Formula; Space group; Case; Method; Surface energy [J/m2]
AlIrSc; Pnma, orthorhombic; (110) facet; r²SCAN; 1.77
AuIr17Mg36; P4/mmm, tetragonal; (001) facet; r²SCAN; 0.60
ThTi2O6; C2/m; (10-1) surface; r²SCAN; 0.93
HfSc5C4; C2/m, monoclinic; (001) facet; r²SCAN; 1.42